First-principles data

crystal	symmetry	method	elastic stiffness constant C44 [GPa]	Poisson's ratio (Hill)	speed of sound (longitudinal, polycrystalline) [km s⁻¹]	isotropic aggregate VS [km s⁻¹]	Debye temperature from elastic constants [K]
PbSn4S5	R-3m	MACE-MPA-0 (machine-learned potential)	34.48	0.327	3.919	1.989	225.4
tetragonal CdBeGe2As4	No. 82	PET-OMat-S (machine-learned potential)	42.41	0.261	4.510	2.564	297.4
rhombohedral Pt3NiCa2	No. 166	PET-OMat-S (machine-learned potential)	43.48	0.300	4.181	2.233	283.1
rhombohedral Sn2Pb2SeTe3	No. 160	GGA-PBEsol	48.28	0.244	3.408	1.982	208.6
rhombohedral ZrLuN2	No. 166	MACE-MPA-0 (machine-learned potential)	164.9	0.198	6.652	4.083	576.5
rhombohedral Pb4SSe2Te	No. 160	PET-MAD-S 1.6 (machine-learned potential)	37.15	0.289	3.137	1.708	182.1
cubic Cu2ScMg	No. 225	HSE	46.97	0.301	5.056	2.696	352.3
CaPtLi2	P4/mmm	MACE-MPA-0 (machine-learned potential)	16.17	0.273	3.502	1.957	240.5